spinel MgTi₂O₄, +2% uniaxial strain along [001]; HSEsol; calculated bandgap energy: 0.00 eV
B7P4Sb3 in R3m; HSE; calculated bandgap energy: 0.72 eV
ordered Sn₀.₂₅Si₀.₇₅ in P3m1, -1% uniaxial strain along [0001]; GW (G₀W₀@r²SCAN); calculated bandgap energy: 0.54 eV
Au2InAlTe4 in I-4, on the lattice of Ag2InAlTe4; HSE12+SOC; calculated bandgap energy: 0.53 eV
HfTa₂CN₂ in Immm; HSE; calculated bandgap energy: 0.00 eV
ordered Mg₀.₅Zn₀.₅Se in R-3m, -2% biaxial strain in the (0001) plane; HSE; calculated bandgap energy: 1.13 eV
MgSbAs in I2₁2₁2₁; rMS-RPBEl; calculated bandgap energy: 0.99 eV
K₃NaSe₄O₁₀ in Pm, on the lattice of K3NaS4O10; r²SCAN; calculated bandgap energy: 2.29 eV